Calculated properties

crystal	space group	system	theory	remark	surface formation energy [J/m^2]
tetragonal RhNiAs (100)	P4/nmm	12.4 Å film	r²SCAN	-	1.66
orthorhombic TiRuO4 (010)	Cmmm	13.2 Å film	GGA-PBEsol	-	0.66
NaAlSi	P4/nmm	(100) surface, 8.1 Å film	RPBE+D3	doubtful: it includes the strain energy of another functional's geometry	0.82
monoclinic Fe3CoPdNi (010)	Cm	5.4 Å film	PET-OMat-S (machine-learned potential)	-	2.18